{"compound": "Bi₃SbS₃Te₃", "system": "atomically thin sheet", "method": "HSE06@PBE", "remark": "doubtful", "electron affinity (EA) [eV]": 4.71}